Crystal & Symmetry & Case & Functional & Remark & Result & lab value \\
\hline
Pd3TeS2Se3 & P3m1 & - & rVV10 & - & c$_{33}$ 65.83 GPa; c$_{44}$ 17.00 GPa; ν$_{H}$ 0.334 & - \\
rhombohedral InCsBr$_{2}$ & R-3m & +2.25% biaxial strain in the (0001) plane, other dimensions held & rev-vdW-DF2 & - & energy relative to the unstrained structure 4.185 meV/atom; half-trace of the in-plane stress tensor (compression negative) 0.665 GPa & - \\
ScGe2SbSeS4 & Cm & - & DFT-HSE06 & - & computed VBM–CBM gap 1.64 eV & - \\
hexagonal AlW$_{2}$C & P6$_{3}$/mmc & on the lattice of Ti2AlC & r²SCAN+SOC & - & N(E) within ~0.2 eV of E$_{F}$ 0.652 states/eV per atom & - \\
cubic AuCu$_{3}$I$_{4}$ & P-43m & - & DFT-PBEsol & doubtful & average ε$_{∞}$ 7.772; static refractive index n(0) averaged over directions 2.788 & - \\
cubic MgO & Fm-3m & +1.5% shear strain between [001] and [110] & DFT-HSE06 & - & computed E$_{g}$^dir 6.453 eV & unstrained MgO (magnesia, Fm-3m): band gap = 7.8 eV \\
tetragonal MgCaS$_{2}$ & P4/mmm & - & DFT-HSE06 & - & computed E$_{g}$^dir 3.258 eV & - \\
orthorhombic ordered NaMg$_{0.5}$Zn$_{0.5}$BN$_{2}$ & C222 & - & TM & - & orientationally averaged effective hole mass (harmonic average) 1.264 m_e & - \\
trigonal ordered Rb$_{0.5}$K$_{0.5}$Se$_{0.5}$S$_{0.5}$ & P3m1 & - & DFT-HSE06 & - & computed E$_{g}$^dir 2.434 eV & - \\
GaAl4PAs4 & Imm2 & at 6 GPa & DFT-r2SCAN & - & computed E$_{g}$^dir 1.770 eV & - \\
tetragonal Pt$_{2}$IrNb$_{3}$ & P4/mmm & - & DFT-r2SCAN & - & a-axis lattice constant 2.824 Å; unit cell dimension c 12.10 Å; volumetric mass density 14.83 g/cm^3; average nearest-neighbor distance 2.802 Å & - \\
tetragonal AgY$_{2}$Cd & P4/mmm & +1.2% biaxial strain in the (001) plane & DFT-r2SCAN & - & a-axis lattice constant 3.708 Å; unit cell dimension c 7.335 Å; volumetric mass density 6.554 g/cm^3; average nearest-neighbor distance 3.178 Å; d$_{min}$(Ag–first shell) 3.157 Å; largest Ag–ligand distance in the first coordination shell 3.157 Å & - \\
tetragonal TaZnN$_{2}$ & I4$_{1}$/amd & on the lattice of MgTaN2 & DFT-HSE06 & - & N(E) within ~0.2 eV of E$_{F}$ 0.168 states/eV per atom & - \\
orthorhombic Pd$_{4}$Si & Cmmm & - & PET-MAD-S 1.6 (machine-learned potential) & without LO-TO splitting & highest optical phonon frequency at Γ 350 cm⁻¹ & - \\
rhombohedral PbHfAlNaO$_{6}$ & R3 & - & DFT (LDA) & - & computed VBM–CBM gap 1.89 eV & - \\
tetragonal AcSBr & P4/nmm & -1.2% uniaxial strain along [001] & vdW-DF2 & - & cell volume per atom 34.2 A^3/atom & - \\